Simulation summary

1. NiCaO3 [#182]: DFT-r2SCAN mass per unit volume 4.00 g/cm^3, formation energy with respect to competing phases -19 meV/atom, cohesive energy per atom 4.98 eV/atom